First-principles data

The reaction Ca-O + NH3 → Ca-NH2 + H-O of one molecule with one Ca-O bond in amorphous phase of CaMgSi2O6 (one representative 2.41 Å Ca–O bond, attacked Ca bonded to 7 O, leaving O bonded to 1 Si and 3 Ca at 98°, 101° and 161° to the bond, product state) was studied in r2SCAN+rVV10 (remark: a learned potential made the glass; other bonds change too; the attacked bond doesn't fully break), where its Bader effective charge of the Ca being attacked equals 1.60 e, its Bader charge q(O) of the leaving atom equals -1.46 e, its net Bader charge on the reacting molecule's N equals -1.52 e and its net atomic charge of the transferred H from Bader analysis equals 0.62 e.